Computed values

| crystal | space group | method | V/N [Å^3/atom] |
|---|---|---|---|
| Ac3Cu3Bi4 | I-43d | r2SCAN meta-GGA | 27.6 |
| CdHg5S6 | C2, monoclinic | HSE06 hybrid DFT | 26.1 |